r²SCAN gives LiH3N3C3O3Cl (R3m) a formation energy of -0.9 eV per atom.